First-principles data

Compound  Space group  System  Functional  Remark  Result
monoclinic Ba2 Br2 C1 N2  C2/m  (001)-plane biaxial strain: -1%  r²SCAN+D4  -  lowest Γ-point phonon frequency excluding acoustic modes (imaginary reported as negative) 61.19 cm-1; average ε_∞ 3.210; long-wavelength index of refraction (isotropic average) 1.792
ZnSnAs2  R3m  -  r²SCAN+rVV10  -  D(E) averaged from about 0.2 eV below to about 0.2 eV above E_F 0.037 states/eV per atom
Gd2Ir3Ga  R-3m  -  SevenNet-l3i5 (machine-learned potential)  -  frequency of the highest optical mode at Γ in the computed cell 226.2 cm-1
cubic Cl6 Cs2 Li1 Tl1  Fm-3m  (001)-plane biaxial strain: +0.5%  PBEsol  -  energy relative to the unstrained structure 0.161 meV per atom; mean in-plane stress σ_∥ (positive = tensile) 0.184 GPa
rhombohedral O3 Te1  R-3c  (0001)-plane biaxial strain: -2%  r²SCAN  -  energy relative to the unstrained structure 5.249 meV per atom; mean in-plane stress σ_∥ (positive = tensile) -3.379 GPa
ScAlBi2O6  Cm  -  r²SCAN  -  static k value 23.0
TaRhSn  F-43m  +4.5% biaxial strain in the (001) plane  LDA+SOC  -  calculated band gap 0.61 eV
tetragonal Sn1 Ta1  I4/mmm  -  vdW-DF3-opt1  -  calculated band gap 0.00 eV
triclinic Cs3 H4 K1 O4  P1  -  r²SCAN  -  lattice parameter a 5.997 Å; b lattice parameter 6.163 Å; lattice constant c 6.177 Å; density 3.969 g cm⁻³; average nearest-neighbor distance ⟨d_NN⟩ 1.592 Å
rhombohedral Cd2 Hg1 S4 Zn1  R3m  +3% uniaxial deformation along [1-100]  Stillinger-Weber (force field)  -  energy relative to the unstrained structure 6.343 meV per atom; uniaxial stress (tension positive) 2.861 GPa
tetragonal Pd4 Ta1  I4/m  -  MACE-MPA-0 (machine-learned potential)  -  elastic stiffness c44 102.5 GPa; Voigt-Reuss-Hill Poisson ratio ν_VRH 0.340; longitudinal sound velocity v_l (polycrystalline) 4.669 km/s; isotropic aggregate V_S 2.300 km/s; Debye temperature (elastic) 307.8 K
rhombohedral Al4 In3 P7  R3m  -  PBEsol  without LO-TO splitting  ω_max(Γ) 460 cm-1
Sr4As2N  I4/mmm  -  r²SCAN+SOC  doubtful: the average over energy may be far from the value at the Fermi level itself, and can even change the other way  D(E) averaged from about 0.2 eV below to about 0.2 eV above E_F 0.679 states/eV per atom
Y2AlN3  P-3m1  -  PBEsol  -  lowest Γ-point phonon frequency excluding acoustic modes (imaginary reported as negative) 125.4 cm-1
half-Heusler LiCdSb  -  -  PBEsol on HSE06 bands + spin-orbit coupling  -  isotropic average of the electron mobility at T = 300 K 2969 cm²/(V s); μ_h (300 K, directional average) 343.8 cm²/(V s)
orthorhombic Ni2 W1  Immm  under biaxial strain of +2% in the (001) plane, other dimensions fixed  PBEsol  without LO-TO splitting  ω_max(Γ) 260 cm-1
BaCa3Be2N4  Amm2  -  PET-OMAD-S (machine-learned potential)  -  average volume per atom 15.8 Å^3/atom
tetragonal Au1 Ni5  P4/mmm  -  PET-OMat-S (machine-learned potential)  without LO-TO splitting  ω_max(Γ) 268 cm-1
trigonal Al2 Co7  P-3m1  -  LDA  -  net spin moment 1.02 μB per atom
LiHg2BSe4  I-4  -  HSE06  doubtful  hole effective mass (harmonic mean over directions) 0.365 m_e
Ge5SSe3Te  I4mm  -  HSE06  -  ΔH_f -0.11 eV/atom
triclinic Ga1 La7 O12  P1  -  PBEsol  -  m_e* 0.60 m_e
rhombohedral ordered Sn0.25Ge0.375Si0.375  R3m  -  r²SCAN  -  lowest Γ-point phonon frequency excluding acoustic modes (imaginary reported as negative) 45.48 cm-1
tetragonal C1 Ge3 Si2  I-4m2  -  PBEsol  -  average volume per atom 17.9 Å^3/atom
CaAgSb  P63mc  -  SevenNet-0+D3(BJ) (machine-learned potential)  without LO-TO splitting  ω_max(Γ) 163 cm-1
trigonal S1 Se1 Te4 Zr3  P3m1  (0001)-plane biaxial strain: -1%  HSE06  -  calculated band gap 0.00 eV
trigonal Hg1 Se1 Te1 Zn1  P3m1  -  PBEsol  -  average volume per atom 28.3 Å^3/atom
orthorhombic Au2 K1 Rb1 S1 Se1  Amm2  -  r²SCAN+SOC  -  m_e* 0.46 m_e
triclinic Ag1 K1 Mg1 S1 Se1  P-1  -  r²SCAN+D3(BJ)  -  average ε_∞ 4.164; long-wavelength index of refraction (isotropic average) 2.041
MoCoAl2  P4/mmm  -  TM  not the ground state; doubtful  average volume per atom 13.3 Å^3/atom
rock-salt HfN  -  applied [001]–[110] shear of +3.6%  r²SCAN  without LO-TO splitting  ω_max(Γ) 495 cm-1
monoclinic ordered Cs2Se0.5S2.5  Cm  -  PET-MAD-S 1.6 (machine-learned potential)  without LO-TO splitting  ω_max(Γ) 445 cm-1